DFT results

We ran optB88-vdW//rev-vdW-DF2 on *CO2 → *CO + *O over W(110) (remark: not checked against measurements) and found that its energy of reaction with all species adsorbed separately is -1.53 eV. When SiN(CH3)2 on Mo(321) is calculated with RPBE//rev-vdW-DF2 (remark: the same calculation in rev-vdW-DF2 missed its lab check), the E_f (vs. CH4(g), NH3(g), SiH4(g), H2(g)) is 0.44 eV. When a lithium atom occupying a magnesium lattice site (Li_Mg) in Al2MgO4 spinel (space group Fd-3m, cubic) is calculated with DD-RSH-CAM (remark: a lower state may be missing; the carriers may be the host's own; a charge may not be stable; a further charge may be stable; this method missed its lab check), the maximum stable charge state, q_max is 1 e. We ran PBEsol ΔSCF on r2SCAN geometries on C on S's site next to N on S's site in 2H-MoS2 (space group P63/mmc) (2H polytype, at the measured lattice, charge -1, atom: N with 1 C at 1.58 Å and 3 Mo at 2.04 Å, part of the defect) (remark: such values missed their lab check) and found that its N 1s BE shift referenced to the nitrogen-on-sulfur defect with charge -1 is 1.21 eV. When a Ga atom (bonded to 4 O; 3.89 Å from the defect) at an O vacancy (charge 0; the missing O was bonded to 2 In and 1 Ga; nearest metals In at 1.9 Å, In at 1.9 Å, Ga at 3.0 Å, In at 3.1 Å and Ga at 3.5 Å) in amorphous InGaZnO4 is calculated with HSE06 on r2SCAN geometries (remark: such values missed their lab check; a learned potential made the glass), the gallium-71 quadrupolar coupling C_Q is 15.8 MHz. When the reaction HfCl2(NH2)(g) + e⁻ → HfCl(NH2)(g) + Cl⁻(g) is calculated with ωB97M-V//ωB97X-D3(BJ) (remark: not checked against measurements; the spin-orbit correction may lower a closed shell slightly too much), the Eth (thermochemical, 0 K) is 1.55 eV. When ZrO2 in the centrosymmetric, antipolar orthorhombic Pbca structure (fully relaxed cell) is calculated with HSE06 on r2SCAN+rVV10 geometries, the theoretical bandgap energy is 5.5 eV. We ran optB88-vdW//r2SCAN+rVV10 on the reaction O-H* + MoO2Cl2 → O-MoO2Cl* + HCl at a full inhibitor layer of butanethiol (bound by BuSH + OH* → C4H9S* + H2O; 3.3 per nm²) on amorphous HfO2 with 6.7 OH per 100 Å² of surface (1.19 nm² surface unit cell) (remark: not checked against measurements; one patch of a glass that a learned potential made) and found that its adsorbed-product state energy with respect to the isolated reactants is -0.57 eV and its ΔEr for non-interacting reactants going to non-interacting products is -0.27 eV. We ran rev-vdW-DF2 on r2SCAN+rVV10 geometries on one H2 molecule in fluorosilicate glass (SiOF) with 7% F (modelled as Si36F8O68) (at one cell's lowest site, centred 3.13 Å from the nearest atom of the undisturbed glass, closest contact H to O 2.97 Å) (remark: not checked against measurements; the glass is a bond-switching model) and found that its solution energy (relative to the free gas, negative if bound) is -0.13 eV. We ran r²SCAN on h-BN-like GaN with 41.7% Lu substitution on the cation sublattice, layers constrained to be planar (σ = 0, single SQS configuration, Ga28Lu20N48) (remark: not checked against measurements) and found that its a-axis length is 3.577 Å and its lattice constant c is 4.697 Å. We ran optB88-vdW//rev-vdW-DF2 on the reaction TaBr5(g) + 3/2 Si3H8(g) → TaSi2(s) + 5/2 SiBr2(g) + 6 H2(g) (remark: this method missed its lab check, putting depositions too far uphill) and found that its reaction energy (electronic) is 1.93 eV, its Gibbs reaction energy at 200 °C, all gases at 1 bar each is -1.72 eV, its Gibbs reaction energy at 300 °C, all gases at 1 bar each is -2.40 eV and its Gibbs reaction energy at 400 °C, all gases at 1 bar each is -3.09 eV. We ran ωB97M-V//r2SCAN+rVV10 on the reaction ZrCp(NMe2)3 → ZrC11H23N3* (in which the surface's N-Si bond parts; ZrCp(NMe2)3 = (cyclopentadienyl)tris(dimethylamido)zirconium) on amorphous Si3N4 with 4.3×10¹⁴ cm⁻² NH2 and 4.3×10¹⁴ cm⁻² NH (1.16 nm² surface unit cell) (remark: not checked against measurements; its edge-sharing tetrahedra may be unusually reactive; one patch of a glass that a learned potential made; other bonds change too; the slab has a lower form) and found that its ΔE, separated reactants → adsorbed products, annealed surface is -1.59 eV. When Ni(OH)(H2O)5⁺ (aq) (S = 1 state in an octahedral environment) is calculated with B3LYP-D4/C-PCM with no outer waters, the max. harmonic vib. freq. is 3829 cm^-1. We ran HSE06 on r2SCAN geometries on an O atom (bonded to 4 Zn; 2.75 Å from the defect) at interstitial H (charge -1; as H on metal; nearest metals Zn at 1.7 Å, Zn at 2.0 Å, Zn at 2.2 Å, Zn at 3.0 Å and Ga at 3.2 Å) in amorphous gallium-zinc oxide (1:5 Ga:Zn) (remark: such values missed their lab check; a learned potential made the glass; usually not the lowest form at this charge) and found that its nuclear quadrupole coupling constant C_Q of ¹⁷O is 1.97 MHz. When Gd-doped wurtzite Ga0.75Sc0.25N with Gd on 16.7% of cation sites (σ = 0, single SQS configuration, Ga28Sc12Gd8N48) is calculated with LDA (remark: the same calculation in r2SCAN+rVV10 missed its lab check), the high-frequency relative permittivity ε∞ perpendicular to c is 6.55 and the ε∞ (E ∥ c) is 6.70. We ran a collision-limit estimate on ωB97M-V//PBE0-D3(BJ) on the gas-phase reaction Ni(CO)3(PH3) → Ni(CO)3 + PH3 (remark: not checked against measurements) and found that its upper limit of log10 k∞ (k∞ in s⁻¹) at 200 °C is 8.3, its upper limit of log10 k∞ (k∞ in s⁻¹) at 300 °C is 9.9 and its upper limit of log10 k∞ (k∞ in s⁻¹) at 400 °C is 11.0. When *AlH3 → *AlH2 + *H over Cu(111) is calculated with r2SCAN+rVV10//rev-vdW-DF2 (remark: this method puts whole depositions too far uphill), the energy of reaction with all species adsorbed separately is -0.07 eV. We ran a collision-limit estimate on r2SCAN-D4//PBE0-D3(BJ) on the gas-phase reaction RhF3 → RhF2 + F (remark: not checked against measurements) and found that its upper limit of log10 k∞ (k∞ in s⁻¹) at 200 °C is -17.1, its upper limit of log10 k∞ (k∞ in s⁻¹) at 300 °C is -11.4 and its upper limit of log10 k∞ (k∞ in s⁻¹) at 400 °C is -7.4. We ran GGA-PBEsol on Ruddlesden-Popper-type Sr2TiO4 with barium substituting for 4 of the strontium atoms in 4 formula units (lowest arrangement found, stress-free, space group P4/nmm, the ideal Ruddlesden-Popper cell's axes a ≤ b, single domain at 0 K and fixed strain) (remark: the same calculation in r2SCAN+rVV10 missed its lab check) and found that its Tr(ε_static)/3 is 140, its εa(0) is 199, its static permittivity εb is 199 and its static relative permittivity along the c axis is 20.4. When the etch step (*Si)2(*SiH)Si(OH) + H2O(g) + H2O(g) → (*Si)(*SiH)Si(OH)2 + *SiH + H2O(g) (H2O breaking the Si-Si back bond, with a second H2O as the proton's relay) on silicon (100)-(2×1) whose dimers each hold one OH and one hydrogen, with all OH on the same side of the row (surface unit cell of 1.18 nm²) is calculated with ωB97M-V//r2SCAN+rVV10 (remark: not checked against measurements), the co-adsorption energy of both molecules before reaction (negative if bound) is -1.21 eV, the energy change of reaction, separated reactants to products after desorption is -0.48 eV, the E_rxn at the best site found, isolated reactants to isolated products is -0.63 eV and the ΔE from separated reactants to adsorbed products, prior to desorption is -1.04 eV. When a pair of neutral Be and P atoms in vacuum (lowest potential curve found, separated-atom asymptote set to zero) is calculated with scalar-relativistic LDA (remark: not checked against measurements), the pair interaction energy at an interatomic distance of 1.3 Å is 4.730 eV, the pair interaction energy at an interatomic distance of 1.4 Å is 2.142 eV, the pair interaction energy at an interatomic distance of 1.5 Å is 0.161 eV, the pair interaction energy at an interatomic distance of 1.6 Å is -1.064 eV and the pair interaction energy at an interatomic distance of 1.8 Å is -2.082 eV. When the transition state of the gas-phase ligand exchange Ir(MeCp)(chd) + AlCl3 → Ir(chd)Cl + Al(MeCp)Cl2 (singlet path, step 1 of 2; chd: 1,3-cyclohexadiene) is calculated with ωB97X-D3(BJ), the Ir–C distance (bond broken in the reaction) is 2.17 Å, the Mayer bond order of the reaction's scissile Ir–C bond is 1.33, the Al–Cl distance (bond broken in the reaction) is 2.15 Å, the Mayer bond order of the reaction's scissile Al–Cl bond is 0.98, the Ir–Cl distance (bond formed in the reaction) is 2.89 Å and the Mayer bond order of the Ir–Cl bond formed in the reaction is 0.17. We ran rev-vdW-DF2 on the reaction Al(CH3CH(CH2)CH3)(Cp)* → Al(Cp)* + CH3CH(CH2)CH3* on Al-terminated γ-TiAl(110) (remark: this method missed its lab check; no saddle, as the path falls straight to the products) and found that its E_max(proposed path) − E(adsorbed reactant) is 0.05 eV. We ran HSE on an As DB with one Al, one Ga and one In back bond near the Al2O3/As-terminated In0.5Ga0.5As(001) interface (1.1 Å into the In0.5Ga0.5As from interface 1, the upper As-terminated (001) face of In0.5Ga0.5As against Al2O3, Fermi level at the VBM of In0.5Ga0.5As, against H2 molecules) (remark: one site in one model; not checked against measurements) and found that its defect formation energy with the hydrogen-passivated site as the starting structure, charge +1 is -0.02 eV, its defect formation energy with the hydrogen-passivated site as the starting structure, charge 0 is 0.54 eV and its defect formation energy with the hydrogen-passivated site as the starting structure, charge -1 is 1.15 eV. When gaseous ZrH2F2 (name: difluorodihydridozirconium) is calculated with ωB97M-V//ωB97X-D3(BJ), the energy of the optimised, rearranged cation relative to the vertically ionised molecule is -2.83 eV and the anion energy change on optimisation from the neutral molecule's geometry is -0.26 eV. We ran HSE on H interstitial in amorphous In-Ga-Zn-O (In:Ga:Zn = 3:2:1) (remark: a learned potential made the glass; the activation energy is too high, to judge by measurements) and found that its standard deviation over samples of the long-range migration barrier from the deepest site, charge +1 is 0.17 eV. We ran PBE0-D3(BJ) on gaseous TiCl3(OEt) and found that its magnitude of the dipole moment is 3.96 D, its highest occupied molecular orbital (HOMO) energy is -9.01 eV, its theoretical HOMO/LUMO gap, ΔEH-L is 6.17 eV, its E_ZPE is 196.3 kJ/mol, its S⦵(298 K) is 435 J/(mol K) and its strongest IR band position (harmonic) is 1190 cm^-1. We ran GGA-PBEsol on C migration along the N-terminated Rh(111)/TiN(111) coincidence interface (coincidence-site match of 16:13 surface cells, θ = 13.9°, TiN strain -0.4%, -0.4%) (remark: the same calculation in r2SCAN missed its lab check; an idealized interface) and found that its ΔE for moving the solute from its most stable bulk Rh site to the segregation site (negative = downhill) is -0.10 eV. When an anatase TiO2 supercell of 8 formula units with 2 Ti replaced by Al and 2 H added interstitially (lowest in energy of the arrangements tried, cell shape and volume relaxed, space group P21, parent anatase cell axes with a ≤ b) is calculated with PBEsol on r2SCAN+rVV10 geometries (remark: not checked against measurements), the average Born effective charge of Ti along the a axis is 6.51 e, the average Z*bb(Ti) is 6.51 e, the average Born effective charge of Ti along the c axis is 4.65 e, the average Born effective charge of Al along the a axis is 2.78 e, the average Z*bb(Al) is 2.78 e and the average Born effective charge of Al along the c axis is 3.97 e. When the aqueous equilibrium [Ti(OH)4(H2O)2] + NH3 ⇌ [Ti(NH3)(OH)4] + 2 H2O is calculated with PBE0-D3(BJ)/SMD//B3LYP-D4 with no outer waters (remark: not checked against measurements, and ωB97M-V/SMD's mean absolute error on binding constants is 8.1 log units), the log Keq at 25 °C is 6.4. When a metal-ferroelectric-metal stack of (001)-oriented P4mm PbTiO3 and Pt(001) electrodes at zero bias (13 cation planes thick, ending in PbO, fcc Pt strained to fit the film, abrupt single-domain model) is calculated with r2SCAN+rVV10 (remark: not checked against measurements), the out-of-plane E-field in the film (negative if depolarizing) is -1.4 MV/cm. We ran PBE0-D3(BJ)/SMD//B3LYP-D4 on the aqueous W–O cleavage reaction between NH2OH (reacting at its O site) and WO2(OH)-OWO2OH (a molecular model of WO3) (pathway with the entering group first bound to the metal, at 1 M etchant with 3 more explicit waters) (remark: this method missed its lab check; rough, as its top isn't a saddle; B3LYP-D4 and ωB97M-V disagree, so the saddle may be misplaced; the metal has fewer neighbors than in many solids, so may react far more easily than its film; the metal may hold too few waters; ωB97M-V's barriers on metals are below measured ones; forms with a further bridge, which can be much lower, were left out) and found that its activation free energy at 25 °C (largest rise from the reactants or any earlier minimum) is 53.7 kJ/mol and its log10 of the Eyring rate constant per bond (s⁻¹) at 25 °C and 1 M etchant is 3.4.